First-principles data

Compound	Case	Method	Result
the second transition state in the aqueous cleavage of the Si-H bond of Si(SiH3)3-H (a cluster model of silicon) by HF2⁻	4 further explicit waters, etchant at 1 mol/L, associative path; at this point: Si-H breaks and H transfer	B3LYP-D4/C-PCM	Si-H bond distance (bond to the leaving group) 1.923 Å; magnitude of the imaginary vibrational frequency 399 cm⁻¹
the first transition state in the aqueous oxidation of the Si-H bond of Si(SiH3)(OH)2-H (a cluster model of silicon) by H2O2 with HCl	3 further explicit waters, etchant at 1 mol/L, its parts already together, multistep oxidation; at this point: Si-O forms and 2 H transfers	B3LYP-D4/C-PCM	Si-H bond distance (bond to the leaving group) 1.476 Å; magnitude of the imaginary vibrational frequency 470 cm⁻¹; bond-forming Si–O distance 1.911 Å; angle of the bond being formed to the leaving-group bond 85 degrees